Q: What does MS2 give for Hf4Ir2Pd2Sn2SbAs (R3m)?
A: The mass per unit volume is 12.04 g/cc.

Task: estimate the r²SCAN result for rhombohedral CsSmS2 (R-3m).
Answer: mass per unit volume 4.73 g/cc

Q: What does r²SCAN give for tetragonal Rh4Pd2Be5 (I4mm)?
A: The mass per unit volume is 9.14 g/cc, the formation energy ΔEcp relative to the most competing phases is 26 meV/atom, the cohesive energy (E_coh) is 5.03 eV per atom and the DOS at EF is 0.43 per eV per atom.

Task: estimate the r2SCAN+D4 result for B3ON2F (Pnma).
Answer: mass per unit volume 2.36 g/cc and formation energy ΔEcp relative to the most competing phases 36 meV/atom

Task: estimate the r²SCAN result for hexagonal ThPd3Be2 (P6/mmm).
Answer: mass per unit volume 10.26 g/cc, cohesive energy (E_coh) 4.97 eV per atom and DOS at EF 0.38 per eV per atom

Task: estimate the r²SCAN result for monoclinic VMo7PdAu3 (P2/m).
Answer: mass per unit volume 12.41 g/cc, formation energy ΔEcp relative to the most competing phases 53 meV/atom, cohesive energy (E_coh) 4.89 eV per atom and DOS at EF 0.51 per eV per atom

Q: What does BEEF-vdW give for NaSr3SbO6 (R-3c)?
A: The mass per unit volume is 5.00 g/cc.

Task: estimate the r2SCAN+rVV10 result for trigonal CsHf16C12Sb8 (P-3m1).
Answer: mass per unit volume 9.38 g/cc, formation energy ΔEcp relative to the most competing phases -11 meV/atom, cohesive energy (E_coh) 6.95 eV per atom and DOS at EF 0.19 per eV per atom

Q: What does r²SCAN give for monoclinic Ba5In3HfTa3O18 (P21/m)?
A: The mass per unit volume is 7.94 g/cc, the formation energy ΔEcp relative to the most competing phases is 31 meV/atom and the cohesive energy (E_coh) is 6.29 eV per atom.

Task: estimate the r²SCAN result for Ru3Zn (P21/m).
Answer: mass per unit volume 11.28 g/cc, formation energy ΔEcp relative to the most competing phases 63 meV/atom, cohesive energy (E_coh) 5.09 eV per atom and DOS at EF 0.82 per eV per atom

Task: estimate the r²SCAN result for CoMoN2 (P63/mmc).
Answer: mass per unit volume 7.96 g/cc, formation energy ΔEcp relative to the most competing phases -24 meV/atom and cohesive energy (E_coh) 5.34 eV per atom

Q: What does r²SCAN give for BiVO4 (P3212)?
A: The mass per unit volume is 5.20 g/cc and the cohesive energy (E_coh) is 5.08 eV per atom.
Experimentally, BiVO4 (pucherite, Pbcn) has a density of 6.63 g/cm³ (calculated from unit cell, X-ray).

Q: What does r²SCAN give for Ba8Sr7Eu(O2)16 (P1)?
A: The mass per unit volume is 5.24 g/cc, the formation energy ΔEcp relative to the most competing phases is 59 meV/atom and the cohesive energy (E_coh) is 4.61 eV per atom.

Q: What does r²SCAN give for Lu2FeCo5B2 (P4/mbm)?
A: The mass per unit volume is 10.24 g/cc, the cohesive energy (E_coh) is 5.24 eV per atom and the DOS at EF is 0.193 per eV per atom.

Task: estimate the r²SCAN result for rhombohedral Ca7Ge2S6 (R-3m).
Answer: mass per unit volume 2.94 g/cc, formation energy ΔEcp relative to the most competing phases 28 meV/atom and cohesive energy (E_coh) 4.72 eV per atom

Q: What does r2SCAN+rVV10 give for orthorhombic LiZn2InSeS3 (Pmn21)?
A: The mass per unit volume is 4.12 g/cc, the formation energy ΔEcp relative to the most competing phases is 15 meV/atom and the cohesive energy (E_coh) is 3.45 eV per atom.